First-principles data

Q: What does DFT-r2SCAN give for W at the (11-22)[1-100] symmetric tilt grain boundary of hcp Ru (areal solute density 1/0.95 nm⁻²) (remark: this method missed its lab check)?
A: The minimum segregation energy over all sites, relative to a substitutional site in bulk Ru (negative if bound) is -0.16 eV.